Al$_{2}$MoO$_{6}$ [P4$_{2}$/mnm]; r2SCAN; average on-site force constant of Al: 277 N/m; average on-site force constant of Mo: 582 N/m; average on-site force constant of O: 263 N/m
NbN$_{2}$F$_{5}$ [Imm2]; r²SCAN+rVV10; average on-site force constant of Nb: 735 N/m; average on-site force constant of N: 812 N/m; average on-site force constant of F: 171 N/m
ordered Mg$_{0.5}$Zn$_{0.5}$S [Pmn2$_{1}$]; r2SCAN; average on-site force constant of Mg: 119 N/m; average on-site force constant of Zn: 103 N/m; average on-site force constant of S: 140 N/m
Ba$_{2}$Y(BO$_{3}$)$_{2}$Cl [P2$_{1}$/m]; r2SCAN; average on-site force constant of Ba: 92 N/m; average on-site force constant of Y: 250 N/m; average on-site force constant of B: 620 N/m; average on-site force constant of O: 300 N/m; average on-site force constant of Cl: 36 N/m
C$_{6}$H$_{8}$N$_{2}$ [P2$_{1}$/c]; r²SCAN+rVV10; average on-site force constant of C: 802 N/m; average on-site force constant of H: 225 N/m; average on-site force constant of N: 594 N/m
NiGa$_{2}$CrO$_{6}$ [C2/c]; r²SCAN+U; average on-site force constant of Ni: 216 N/m; average on-site force constant of Ga: 340 N/m; average on-site force constant of Cr: 386 N/m; average on-site force constant of O: 240 N/m
Na$_{3}$VF$_{6}$ [P2$_{1}$/c]; r²SCAN+U; average on-site force constant of Na: 58 N/m; average on-site force constant of V: 432 N/m; average on-site force constant of F: 104 N/m
NH$_{4}$Al(CO$_{3}$)(OH)$_{2}$ [Pnma]; r²SCAN+rVV10; average on-site force constant of N: 996 N/m; average on-site force constant of H: 255 N/m; average on-site force constant of Al: 352 N/m; average on-site force constant of C: 915 N/m; average on-site force constant of O: 426 N/m
claudetite (As$_{2}$O$_{3}$); r²SCAN+rVV10; average on-site force constant of As: 377 N/m; average on-site force constant of O: 233 N/m
ordered Ga$_{0.5}$Al$_{0.5}$Sb [P-4m2]; r²SCAN+rVV10; average on-site force constant of Ga: 126 N/m; average on-site force constant of Al: 136 N/m; average on-site force constant of Sb: 151 N/m
HoWB4 [Pbam]; r2SCAN; average on-site force constant of Ho: 202 N/m; average on-site force constant of W: 434 N/m; average on-site force constant of B: 258 N/m
Ba$_{4}$HfO$_{6}$ [R-3c]; r2SCAN; average on-site force constant of Ba: 103 N/m; average on-site force constant of Hf: 332 N/m; average on-site force constant of O: 113 N/m
Ag2Se [Pnma]; r2SCAN; average on-site force constant of Ag: 47 N/m; average on-site force constant of Se: 67 N/m
Ba4CaSe5 [R-3m]; r²SCAN+rVV10; average on-site force constant of Ba: 73 N/m; average on-site force constant of Ca: 56 N/m; average on-site force constant of Se: 63 N/m
Mn$_{3}$Si [Fm-3m]; r2SCAN; average on-site force constant of Mn: 201 N/m; average on-site force constant of Si: 132 N/m
tetragonal chalcocite (Cu$_{2}$S); r2SCAN; average on-site force constant of Cu: 70 N/m; average on-site force constant of S: 140 N/m
Ru$_{2}$Si [Pnma]; r2SCAN; average on-site force constant of Ru: 239 N/m; average on-site force constant of Si: 165 N/m
BaNd2MnS5 [I4/mcm]; r2SCAN; average on-site force constant of Ba: 46 N/m; average on-site force constant of Nd: 114 N/m; average on-site force constant of Mn: 140 N/m; average on-site force constant of S: 100 N/m
LiTcO$_{4}$·3H$_{2}$O [P6$_{3}$mc]; r²SCAN+rVV10; average on-site force constant of Li: 56 N/m; average on-site force constant of Tc: 1146 N/m; average on-site force constant of O: 409 N/m; average on-site force constant of H: 277 N/m
AgAsTeO$_{6}$ [P-31c]; r2SCAN; average on-site force constant of Ag: 43 N/m; average on-site force constant of As: 538 N/m; average on-site force constant of Te: 727 N/m; average on-site force constant of O: 252 N/m
C$_{18}$H$_{14}$MnN$_{8}$O$_{4}$ [P-1]; r²SCAN+rVV10; average on-site force constant of Mn: 126 N/m; average on-site force constant of C: 817 N/m; average on-site force constant of O: 522 N/m; average on-site force constant of N: 641 N/m; average on-site force constant of H: 238 N/m
BeO [P63/m]; r2SCAN; average on-site force constant of Be: 280 N/m; average on-site force constant of O: 330 N/m
Rb2P2S6 [Immm]; r²SCAN+rVV10; average on-site force constant of Rb: 27 N/m; average on-site force constant of P: 383 N/m; average on-site force constant of S: 154 N/m
YFe$_{6}$Ga$_{6}$ [Immm]; r2SCAN; average on-site force constant of Y: 144 N/m; average on-site force constant of Fe: 168 N/m; average on-site force constant of Ga: 111 N/m
Sr$_{2}$YMoO$_{6}$ double perovskite; r²SCAN+U; average on-site force constant of Sr: 102 N/m; average on-site force constant of Y: 261 N/m; average on-site force constant of Mo: 479 N/m; average on-site force constant of O: 166 N/m
ordered ZnSe$_{0.875}$S$_{0.125}$ [F-43m]; r2SCAN; average on-site force constant of Zn: 100 N/m; average on-site force constant of Se: 144 N/m; average on-site force constant of S: 134 N/m
CrUSe$_{3}$ [Pnma]; r2SCAN; average on-site force constant of Cr: 108 N/m; average on-site force constant of U: 107 N/m; average on-site force constant of Se: 96 N/m
CoSiF$_{6}$ [R-3]; r²SCAN+U; average on-site force constant of Co: 198 N/m; average on-site force constant of Si: 616 N/m; average on-site force constant of F: 192 N/m
Sr4BiAsO [I4mm]; r²SCAN+rVV10; average on-site force constant of Sr: 78 N/m; average on-site force constant of Bi: 67 N/m; average on-site force constant of As: 63 N/m; average on-site force constant of O: 105 N/m
monoclinic Pb3(PO4)2 [C2/c]; r²SCAN+rVV10; average on-site force constant of Pb: 92 N/m; average on-site force constant of P: 943 N/m; average on-site force constant of O: 293 N/m
Ba$_{2}$Zr$_{3}$S$_{8}$ [C2/m]; r²SCAN+rVV10; average on-site force constant of Ba: 79 N/m; average on-site force constant of Zr: 168 N/m; average on-site force constant of S: 112 N/m
KBaB$_{5}$O$_{9}$ [P2$_{1}$/c]; r2SCAN; average on-site force constant of K: 46 N/m; average on-site force constant of Ba: 112 N/m; average on-site force constant of B: 602 N/m; average on-site force constant of O: 415 N/m